Calculated properties

We ran MACE-MPA-0 (machine-learned potential) on a neutral Y vacancy (next to 8 Co, 4 P and 4 Si) in Y2Co4Si3P in P4mm (40-atom cell, from the pure elements) and found that its formation enthalpy is 4.22 eV.

We ran LAK on the point defect Cd<sub>Zn</sub><sup>0</sup> in Mg<sub>2</sub>CdZnTe<sub>4</sub> in Cm (32-atom cell, from the pure elements) (remark: doubtful: it includes the strain energy of another functional's geometry) and found that its formation enthalpy is 0.11 eV.